Simulation summary

compound	case	method	remark	result
SiH3(NMe2) adsorbed on bare Ge(100), with buckled dimers (p(2×2))	undissociated, 0.78 molecules/nm²	HSE06-D3//r²SCAN+rVV10	the same calculation in r2SCAN+rVV10 missed its lab check	adsorption energy (negative if bound) -1.55 eV
gas-phase reaction MoOF4 + Si(OOH)(OSiH3)3 → MoO(OOSi(OSiH3)3)F3 + HF	second reactant: a molecular model of a hydroperoxide; surface modeled: silica	transition-state theory with Eckart tunneling on PW6B95-D3(BJ)//ωB97X-D3(BJ)	not checked against measurements; another of the model's groups binds in the highest saddle, which may lie too low	log10 of the rate constant in cm³ molecule⁻¹ s⁻¹ (100 °C, high-pressure limit) -20.4; log10 of the rate constant in cm³ molecule⁻¹ s⁻¹ (200 °C, high-pressure limit) -19.7; log10 of the rate constant in cm³ molecule⁻¹ s⁻¹ (300 °C, high-pressure limit) -19.2; log10 of the rate constant in cm³ molecule⁻¹ s⁻¹ (400 °C, high-pressure limit) -18.8
SiMe3(NEt2) adsorbed on Ru(0001), with a full layer of H in fcc hollows	coverage 0.99 per nm², reacted: SiC7H20N (with H from the surface, unbound)	rev-vdW-DF2	not checked against measurements; other products may be lower	reactive adsorption energy from the gas (negative if exothermic) -0.68 eV
hexagonal wurtzite Al0.67Sc0.33N(0001) slab between the Ti-terminated (111) surfaces of two TiN electrodes shorted together	8 cation planes thick, ordered alloy with zigzag chains of the rarer cation, at -2% biaxial strain, rock-salt TiN strained to fit the film, abrupt single-domain model	r²SCAN+rVV10	not checked against measurements	mean out-of-plane polar cation-anion offset in the bulk 0.57 Å
amorphous InGaZnO4 (a-InGaZnO4)	Zn atom (bonded to 4 O at 1.93 to 2.13 Å), pristine structure from quench run 4	DFT (r2SCAN)	such values missed their lab check; a learned potential made the glass	quadrupole coupling C_Q of ⁶⁷Zn 23.4 MHz; field-gradient asymmetry η 0.41
Ga-Zn-O in the amorphous phase (Ga:Zn at. ratio 1:1)	Zn atom (neighbours O at 1.93, 2.00 and 2.03 Å; H at 1.60 Å; nearest metal Ga at 2.90 Å; 1.6 Å from the defect) at interstitial H (charge -1; as H on metal; nearest metals Zn at 1.6 Å, Zn at 1.9 Å, Ga at 2.2 Å, Ga at 3.0 Å and Ga at 3.1 Å)	r²SCAN ΔSCF	not checked against measurements; a learned potential made the glass; usually not the lowest form at this charge; without the cell's charged background, about 0.2 eV higher per unit of positive charge	core-level Zn 2p binding-energy shift (relative to its element's mean in the defect-free film) -0.02 eV
isolated HfO2(110) slab of 5 cation layers cleaved from the bulk polar orthorhombic Pmn21 phase	hkl in the 3.4 × 5.1 × 3.8 Å cell setting, 4 H2O/47 Å² adsorbed on each face	one-shot HSE06 on r²SCAN+rVV10 orbitals and geometries	not checked against measurements; sensitive to the arrangement of H	change in ionisation energy from the bare film (from the bulk band edge, mean of both faces) -1.34 eV
gaseous WHF4⁺	singlet, cation of: tetrafluorohydridotungsten	ωB97X-D3(BJ)	-	largest F-W-H angle 116 degrees
S-decorated Σ5 (310)[001] symmetric tilt grain boundary in bcc Mo	interstitial segregant, 3.19 atoms/nm² of boundary	DFT (r2SCAN)	the solute changed the boundary's structure	shortest S-Mo distance 2.39 Å; Bader charge of the S solute -1.35 e; expansion normal to the boundary, relative to the clean one 0.30 Å
the aqueous reaction HF + Si(OH)3(OSiH3) → SiH3(OH) + SiF(OH)3	undissociated molecules at 1 mol/L in pure water, no explicit solvent	ωB97M-V/SMD//B3LYP-D4	checked against only a few measurements; the continuum hydrates HF too weakly	Gibbs energy of reaction at 25 °C -29.5 kJ/mol; electronic energy of reaction -22.8 kJ/mol
Al vacancy on Al/Sc-terminated C15 Al2Sc(110)	ideal bulk truncation, energetically most favorable termination	DFT (r2SCAN)	not checked against measurements; its lowest form is Al vacancy plus Al on Sc's site plus Sc on Al's site; uses lower magnetic states in which it wasn't relaxed; this ideal face wouldn't be stable in equilibrium	Vineyard attempt frequency (across [-110]) 29 THz; magnitude of the saddle's imaginary frequency (across [-110]) 2.9 THz
ionizing collision of an electron with a free TaCl4(OCH2CF3) molecule producing TaCl3(OCH2CF3) + Cl⁺ + 2e	-	B2GP-PLYP-D3(BJ)//ωB97X-D3(BJ)	not checked against measurements	thermochemical threshold energy at 0 K 16.86 eV
the aqueous cleavage of the Si-Si bond of SiH2(OH)-SiH(SiH3)2 (a cluster model of silicon) by F⁻	3 further explicit waters, etchant at 1 mol/L, associative path	ωB97M-V/SMD//B3LYP-D4	this method missed its lab check	electronic energy of the reactant complex relative to the separated reactants -48.1 kJ/mol; electronic energy of the first transition state relative to the separated reactants (Si-F forms) -37.1 kJ/mol; electronic energy of the first intermediate relative to the separated reactants (adduct) -44.5 kJ/mol; electronic energy of the second transition state relative to the separated reactants (Si-Si breaks) -43.3 kJ/mol; electronic energy of the second intermediate relative to the separated reactants (with the bond broken and a new group on the center) -52.5 kJ/mol; electronic energy of the third transition state relative to the separated reactants (H transfer) -29.4 kJ/mol
polar Pca2₁ ZrO2 with cation-site Gd and anion-site F fractions of 12.5% and 6.25% respectively	fully relaxed, one Zr28Gd4O60F4 special quasirandom structure (SQS), single-domain, x_1 along the long axis and x_3 along P, with P referenced to fluorite	DFT-LDA	not checked against measurements	elastic constant C11 373 GPa; elastic constant C22 371 GPa; elastic constant C33 361 GPa; elastic constant C23 136 GPa; elastic constant C13 129 GPa; elastic constant C12 156 GPa
anatase-phase TiO2 with 1 Pb substituted for Ti and 1 O atom removed in a cell of 16 formula units	lowest arrangement found, stress-free, space group Pm, the ideal anatase cell's axes a ≤ b, single domain at 0 K and fixed strain	r²SCAN+rVV10 with PBEsol's Born charges and ε∞	this method missed its lab check; functionals disagree over twofold along one direction; the cell is polar, so this may be a frozen ferroelectric's response	mean static permittivity 54.5; static permittivity along a 46.6; static permittivity along b 90.7; static permittivity along c 26.3
bare RuAl(110) surface	surface Al atom (bonded to 6 Ru and 3 Al, and to C and W of the adsorbate; 0.1 Å below the adsorbate-free surface's top heavy atom) beside intact adsorbed W(CO)6, adsorption density 1.00 nm⁻²	r²SCAN on r²SCAN+rVV10 geometries	at best metastable, as a reacted form is lower	Bader charge of Al (ground state) 1.95 e; Bader charge of Al (with the core hole, counting its charge) 0.53 e